According to RPBE//r2SCAN+rVV10, the etch step (*Si)2SiBr2 → the surface without it + SiBr2(g) (SiBr2 leaving; once the site has reacted with 1 Br2) on Si(100)-(2×1), with one Br on each dimer atom (1.18 nm² cell) (remark: r2SCAN+rVV10 missed its lab check on barriers; includes the strain of a crowded layer; one ligand starts as a bridge to another atom; other bonds change too) has an activation barrier of 0.80 eV, a reverse barrier (from the adsorbed products) of 1.90 eV and an overall barrier (largest rise from any state to a later one, desorption included) of 0.80 eV.
According to r2SCAN+rVV10, an isolated slab with 5 metal-atom layers built from bulk ferroelectric Pca21 HfO$_{2}$ in the (111) orientation (polar axis: c, surface substitution: O by NH, 4 per face, cell area: 45 Å²) (remark: not checked against measurements) has a change from the bulk in the spacing between cation layers 1 and 2 (counted from the polarization's positive face) of -0.4 %, a change from the bulk in the spacing between cation layers 2 and 3 (counted from the polarization's positive face) of 0.8 %, a change from the bulk in the spacing between cation layers 3 and 4 (counted from the polarization's positive face) of 0.4 % and a change from the bulk in the spacing between cation layers 4 and 5 (counted from the polarization's positive face) of -3.1 %.
At the r²SCAN level, an O atom (bonded to 2 Ga and 1 Zn; 1.81 Å from the defect) at an O vacancy with one H 4.1 Å away (charge -1; as H on metal; the missing O was bonded to 2 Ga and 1 Zn; the metals nearest to the vacant site are Zn at 1.3 Å, Ga at 1.4 Å, Ga at 2.5 Å, Ga at 3.3 Å and Ga at 3.7 Å) in gallium zinc oxide (amorphous, 2 Ga per 1 Zn) (remark: such values missed their lab check; a learned potential made the glass; metals trap two of the electrons; includes a lasting rearrangement of the glass) shows a quadrupole coupling C_Q of ¹⁷O of 5.07 MHz and a field-gradient asymmetry η of 0.72.
At the r2SCAN+rVV10 level, the reaction Cu(PMe3)* + PMe3(g) → Cu(PMe3)2* at a top Cu atom (originally bonded to 3 Br) on CuBr surface with (110) orientation (1.78 nm² supercell) (remark: not checked against measurements; a state may be metastable; the whole slab distorted, so it may not be the real surface) shows a reaction energy of the ligand's uptake of -1.21 eV.
At the r2SCAN + Landauer transport level, the Sc-doped Σ7 (321)[$\bar{1}$11] symmetric tilt grain boundary of bcc Mo (substituted for Mo, areal solute concentration 5.38 atoms/nm²) (remark: this method missed its lab check on pure metals' clean boundaries; the solute changed the boundary's structure; may not be converged) shows a specific resistance added to the clean boundary's of 0.169 fΩ m², a specific resistance of 0.936 fΩ m², a mean electron reflection probability of 52.7 % and a Landauer conductance per area of 0.5634 ×10¹⁵ S/m².
At the HSE06 on r2SCAN geometries level, an O atom (bonded to 2 In, 1 Ga and 1 Zn at 2.02 to 2.16 Å) in In-Ga-Zn oxide (amorphous, 2:1:2 metal atomic ratio) (quenched structure 6, no defects) (remark: such values missed their lab check; a learned potential made the glass; the sign means little, as η is near 1) shows a quadrupole coupling C_Q of ¹⁷O of 2.32 MHz.
According to harmonic transition-state theory on rev-vdW-DF2, the dissociation of adsorbed Mo(PF$_{3}$)$_{2}$ into adsorbed Mo(PF$_{3}$) and PF$_{3}$ on the Si-terminated Mo$_{5}$Si$_{3}$(110) surface (remark: this method missed its lab check on barriers; an earlier saddle may be higher) has a log10 of the forward rate constant in s⁻¹ (200 °C) of -6.3, a log10 of the forward rate constant in s⁻¹ (300 °C) of -3.0 and a log10 of the forward rate constant in s⁻¹ (400 °C) of -0.6.
At the r²SCAN level, an In atom (bonded to 5 O at 2.01 to 2.34 Å) in indium gallium oxide (amorphous, 3 In per 1 Ga) (quenched structure 5, no defects) (remark: such values missed their lab check, which had only other elements; a learned potential made the glass) shows a quadrupole coupling C_Q of ¹¹⁵In of -342 MHz and a field-gradient asymmetry η of 0.70.